Calculated properties

We ran SevenNet-0 (machine-learned potential) on Ta6InSn intermetallic [Pm-3] (remark: doubtful: the cell and its end members may not have kept one structure) and found that its enthalpy of mixing ΔH_mix from the Pm-3n end members Ta3Sn and Ta3In is -2.459 meV atom⁻¹.
When Nb substituting for V in VMoPtNi [Pmmm] (1 in 8) is calculated with mBEEF, the average DOS within approximately ±0.4 eV of the Fermi level is 0.817 states/eV per atom.